Computed values

- amorphous InGaZnO4 of low density (5.53 g/cm³), O atom (bonded to 1 Ga and 2 Zn; 3.72 Å from the defect) at an O vacancy holding one H (charge -1; as H on metal; the missing O was bonded to 3 In and 1 Ga; nearest metals Zn at 1.4 Å, In at 1.8 Å, In at 2.3 Å, Ga at 3.0 Å and Ga at 3.5 Å): LAK on r2SCAN geometries (remark: such values missed their lab check; a learned potential made the glass; metals trap two of the electrons, and in HSE06 such forms are almost never as stable as charge +1; includes a lasting rearrangement of the glass) ¹⁷O quadrupole coupling C_Q (eQV_zz/h) 5.03 MHz